First-principles data

Formula; Space group; System; Functional; ΔHf [eV atom⁻¹]; observed
NaHf2NF6; #12; -; HSE06; -3.30; -
NaAlSBr2; #46; -; r2SCAN; -1.43; -
Cs2AgInCl6 double perovskite; Fm-3m; -; r2SCAN+rVV10; -1.75; -
CsAuCl2; P63/mmc; -; HSEsol; -1.21; -
WIrB6; P3m1; no spin; r2SCAN; -0.14; -
LiCdRe3N6; #146; -; PBE; -0.13; -
Fe2Ir2H; #139; -; r2SCAN; -0.09; -
NaMgCoH4; #107; -; r2SCAN; -0.20; -
GaAsO3; #182; -; r2SCAN+rVV10; -1.70; -
K2IrAs2; Amm2; -; PBE; -0.31; -
Na2Cu2F7; #15; -; r2SCAN; -2.26; -
rubidium hexafluoroarsenate (RbAsF6); #148; -; PBE; -2.42; -
GaTeBr; #164; -; r2SCAN+rVV10; -0.64; -
BaTeS3; #62; -; r2SCAN; -1.07; -
Li2MnSnO4; #13; -; r2SCAN+U; -2.07; -
Ba3MoTc2O9; #123; -; r2SCAN+U; -2.54; -
NaSr3IrO6; #167; -; r2SCAN; -2.31; -
Cs2RbLu3O6; #63; -; HSE06; -2.68; -
TlAgHgO2; #15; -; r2SCAN+rVV10; -0.46; -
potassium pentavanadate (K3V5O14); #157; -; r2SCAN+rVV10; -2.57; -
potassium aurate (KAuO2); #71; -; r2SCAN+rVV10; -0.91; -
Zr5GaGe3; #193; -; r2SCAN; -0.83; -
EuAlSi; #194; -; r2SCAN; -0.55; -
rhombohedral cesium germanium trichloride; -; -; HSEsol; -1.43; -
Na2PdO3; #12; -; r2SCAN+rVV10; -1.29; -
La5Ni24Rh2Ir6; P6/mmm; -; r2SCAN; -0.26; -
MnFeO3; #33; -; r2SCAN+U; -1.78; -
gamma-palladium chloride; #14; -; r2SCAN+rVV10; -0.71; PdCl2 (phase not stated): formation enthalpy = -40.5 kcal/mol (298 K)
BaCoO2; #152; -; r2SCAN+U+rVV10; -2.08; -
Eu2SiO4; C2/m; -; PBE; -2.92; -
Cs2KNiF6; #139; -; r2SCAN+U; -2.67; -
Th3Re5Si5; #38; -; r2SCAN; -0.55; -